monoclinic CsSc10Hf4S24 (space group P2/m) by r2SCAN+rVV10 → shear modulus 15 GPa, Young's modulus 37 GPa
monoclinic MgAl2Se4 (space group Pc) by r2SCAN+rVV10 → formation energy -1.15 eV per atom
monoclinic CaLu2ZrTe6 (space group C2/m) by r2SCAN+rVV10 → density 6.38 g/cm³, energy above competing phases 35 meV/atom, cohesive energy 4.68 eV/atom
orthorhombic Y2Ta3Ge4 (space group Pnma) by r2SCAN meta-GGA → formation energy -0.71 eV per atom
monoclinic TaNb2O4(PO4)2F (space group P21/c) by r2SCAN+rVV10 → shear modulus 59 GPa, Young's modulus 138 GPa
monoclinic AgPt2Se4 (space group P2/m) by HSE06 hybrid DFT → calculated band gap 0.68 eV
orthorhombic BaTiO3 (space group C2221) by HSE06 hybrid DFT → calculated band gap 3.66 eV; vs experiment: BaTiO3 (P4mm): band gap = 3.25 eV
monoclinic Cs2AgVTeS3 (space group Cc) by r2SCAN meta-GGA → volume 34.1 Å³ per atom
trigonal Sc7As3S6 (space group P-31m), (5-1-42) facet by r2SCAN meta-GGA → surface energy 0.76 J/m²
L12 NiAu3 by r2SCAN meta-GGA → magnetic moment 0.00 μB per atom
tetragonal NiAg6Al2 (space group I4/mmm) by r2SCAN meta-GGA → magnetic moment 0.00 μB per atom
trigonal Zr3O (space group P321) by r2SCAN meta-GGA → formation energy -1.44 eV per atom
rhombohedral LiInI3 (space group R-3) by optB88-vdW → formation energy -0.76 eV per atom
In6Se7 (space group P21/m) by r2SCAN+rVV10 → formation energy -0.65 eV per atom
Y2WO6 (space group P212121), (101) surface by r2SCAN meta-GGA → surface energy 1.14 J/m²
orthorhombic LaHfTaO6 (space group P212121) by HSE06 hybrid DFT → formation energy -3.45 eV per atom
rhombohedral PbHfO3 (space group R-3), (0001) facet by HSE06, as a correction to r2SCAN → ionisation energy by HSE06 at the most stable face 5.62 eV, electron affinity by HSE06 1.53 eV
CuInZrS3 (space group Cmcm) by r2SCAN+rVV10 → formation energy -1.12 eV per atom
rhombohedral Ti6TaC7 (space group R-3) by r2SCAN meta-GGA → volume 10.3 Å³ per atom
tetragonal Li2BaSnS4 (space group I-42m) by r2SCAN+rVV10 → density 3.51 g/cm³, energy above competing phases -35 meV/atom, cohesive energy 4.12 eV/atom; vs experiment: density = 3.52 g/cm³ (tetragonal, calculated from X-ray cell)
monoclinic MgVO2 (space group P2/m) by r2SCAN meta-GGA → shear modulus 118 GPa, Young's modulus 290 GPa
cubic LuSc3Sb4 (space group Pm-3m) by r2SCAN meta-GGA → formation energy -1.13 eV per atom
Rb13K4CuC18O18N18 (space group C2) by r2SCAN meta-GGA → volume 15.8 Å³ per atom
tetragonal YNiSn3 (space group I4/mmm) by r2SCAN meta-GGA → volume 23.1 Å³ per atom
monoclinic GeB3O6 (space group P21/c) by r2SCAN meta-GGA → formation energy -2.27 eV per atom
Zn5In4As4Te5 (space group Imm2) by G0W0 with spin-orbit coupling → calculated band gap 1.23 eV
MoSnSb (space group P4/mbm) by r2SCAN meta-GGA → density 8.97 g/cm³, energy above competing phases 93 meV/atom, cohesive energy 3.73 eV/atom, states at Fermi level 0.54 per eV per atom
tetragonal Na2ThOs4Si2P2 (space group P4/nmm) by r2SCAN meta-GGA (remark: the magnetic order is undecided) → magnetic moment 0.03 μB per atom
hexagonal Ti12Ta6Sn5C12Sb4 (space group P-62m), (0001) facet by r2SCAN meta-GGA → work function 5.01 eV
triclinic SrPmCdF7 (space group P-1) by r2SCAN+rVV10 → formation energy -3.84 eV per atom
tetragonal ZnZr8N4 (space group I4/m), (110) facet by r2SCAN meta-GGA → work function 3.63 eV
cubic V2GaAl20 (space group Fd-3m), compare: mixture by RPBE against the same mixture → energy in RPBE above the mixture of its competing phases 8 meV per atom